Simulation summary

With r²SCAN, we obtain for Ca2Pd4GaAs3 [P-4m2] a wavelength (dip in reflectance) of 420 nm and a reflectance (dip in reflectance) of 24 %. With r2SCAN+rVV10, we obtain for Ta₂NiTeSe₄ [Cmcm] a wavelength (dip in reflectance) of 390 nm and a reflectance (dip in reflectance) of 28 %. Calculations on Ni2TaGa [Fm-3m] with r²SCAN yield a wavelength (dip in reflectance) of 700 nm and a reflectance (dip in reflectance) of 36 %. Calculations on Pd₁₂PtBi₃ [P4/mmm] with r²SCAN yield a wavelength (dip in reflectance) of 720 nm and a reflectance (dip in reflectance) of 63 %. With r²SCAN, we obtain for Sc₃Zr₃RhTe₂ [P6̄2m] a wavelength (dip in reflectance) of 400 nm and a reflectance (dip in reflectance) of 43 %. Calculations on CoPtS₄ [C2/m] with r2SCAN+rVV10 yield a wavelength (dip in reflectance) of 730 nm and a reflectance (dip in reflectance) of 41 %. Calculations on BaCaPd [P2₁/m] with r²SCAN yield a wavelength (dip in reflectance) of 420 nm and a reflectance (dip in reflectance) of 34 %. Calculations on Y₄CNSe₂ [P2/m] with r²SCAN yield a wavelength (dip in reflectance) of 400 nm and a reflectance (dip in reflectance) of 22 %. Calculations on Sc₃Zn₄Ga₄ [Immm] with r²SCAN yield a wavelength (dip in reflectance) of 490 nm and a reflectance (dip in reflectance) of 51 %. Calculations on La₂In₃Sn [Pmm2] with r²SCAN yield a wavelength (dip in reflectance) of 520 nm and a reflectance (dip in reflectance) of 45 %. Calculations on Ta₂Ni₃Ir₃ [Pmmm] with r²SCAN yield a wavelength (dip in reflectance) of 400 nm and a reflectance (dip in reflectance) of 57 %. With r²SCAN, we obtain for BaCa₃Au₄ [P4/mmm] a wavelength (dip in reflectance) of 520 nm and a reflectance (dip in reflectance) of 25 %.